[r2SCAN+rVV10] rhombohedral B₂MnO₆Sn (No. 148), substitutional Ga impurity at the B site, 1-in-8 replacement: net spin moment of the cell = 20 μB, largest spin moment on one atom = 4.458 μB